Ca-Ni compound Ca$_2$Ni [I4/mcm], fixed Ca$_2$Rh cell by BEEF-vdW => calculated band gap 0.0 eV
trigonal silver fulminate (AgNCO) by r2SCAN+D3(BJ)-ATM (remark: without LO-TO splitting) => highest zone-center phonon frequency 2182 cm⁻¹
TaAgGa [P4/nmm] by HSE06 hybrid DFT => formation energy 0.0 eV per atom
AcSCl [F$\bar{4}$3m], (111) biaxial strain, ε = +0.5% by r2SCAN meta-GGA => volume 29 Å³ per atom
Mg4Sc4CoNi [Cmmm] by DFT (PBEsol) => bulk modulus 59 GPa
AgPdIn2Bi2 [F222] by PET-MAD-S 1.6 (machine-learned potential) => volume 24 Å³ per atom
Na$_2$TeCl$_4$I$_2$ [I4/m] by LAK (remark: doubtful) => mean electron effective mass 0.18 electron masses
Cu4Hg2SiGeS8 [Pm], -1% uniaxial strain along [100] by r2SCAN meta-GGA => calculated smallest direct gap 0.561 eV
InGaAs$_2$O$_8$ [P$\bar{1}$], fixed InGaSb$_2$O$_8$ cell by TPSSh => calculated smallest direct gap 0.762 eV
strontium calcium magnesium antimonide SrCa$_2$Mg$_6$Sb$_6$ [P$\bar{3}$1m] by r2SCAN meta-GGA => mean lattice thermal conductivity at 300 K 4.746 W/(m K), lattice thermal conductivity across the c axis at 300 K 4.925 W/(m K), lattice thermal conductivity along the c axis at 300 K 4.388 W/(m K), mean lattice thermal conductivity at 300 K with a single isotope of each element 4.799 W/(m K)
Nb-Ti-Mo compound Nb$_2$TiMo [Fm$\bar{3}$m] by SevenNet-0 (machine-learned potential) => volume 17 Å³ per atom
ordered Sc$_{0.5}$In$_{0.5}$N [P4/nmm] by DFT (PBEsol) => formation energy -1.0 eV per atom
omega-phase Ti by MACE-MPA-0 (machine-learned potential) (remark: without LO-TO splitting) => highest zone-center phonon frequency 180 cm⁻¹
W$_3$Se$_2$Te$_4$ [P3m1] by M05-2X => calculated band gap 2.4 eV
Fe$_3$Ni$_3$SbAs$_2$ [P$\bar{6}$2m] by PBEsol+DMFT (remark: not the ground state) => calculated band gap 0.0 eV
cesium thorium gold telluride Cs$_2$ThAu$_2$Te$_4$ [C2/m] by r2SCAN meta-GGA (remark: without LO-TO splitting) => highest zone-center phonon frequency 151 cm⁻¹
cesium lithium phosphide CsLi$_2$P [R$\bar{3}$m] by PET-OMat-S (machine-learned potential) => volume 26 Å³ per atom
Be3MgSeTe3 [R3m], -2.4% uniaxial strain along [0001] by RS-DDH => calculated smallest direct gap 2.720 eV
Y6Cu2AlIn3 [I4mm] by HISS => calculated band gap 0.0 eV
yttrium vanadium nitride YVN$_2$ [R$\bar{3}$m] by DFT (PBEsol) => resistivity times mean free path, ρλ (mean over directions) 13.35 10⁻¹⁶ Ω m², resistivity times mean free path, ρλ (in the basal plane) 12.46 10⁻¹⁶ Ω m², resistivity times mean free path, ρλ (along c) 15.58 10⁻¹⁶ Ω m², Poisson's ratio (Hill average) 0.235, longitudinal speed of sound in a polycrystal 8.305 km/s, transverse speed of sound in a polycrystal 4.885 km/s
TaW$_2$CN$_2$ [Cm] by r2SCAN meta-GGA => resistivity at 300 K 23 μΩ cm
Fr$_4$Au$_4$Se$_3$S [Imm2], under 1.5 GPa by r2SCAN meta-GGA (remark: without LO-TO splitting) => highest zone-center phonon frequency 326 cm⁻¹
barium silver silicide BaAgSi [P6$_3$/mmc], fixed BaCuSi cell by DFT (PBEsol) => resistivity times mean free path, ρλ (along c) 38.49 10⁻¹⁶ Ω m²
lithium silver indium chloride LiAg$_3$In$_2$Cl$_6$ [C2] by WC (remark: doubtful: it includes the strain energy of another functional's geometry) => energy of mixing from Li2InCl3 and Ag2InCl3 in the Immm structure 5.291 meV/atom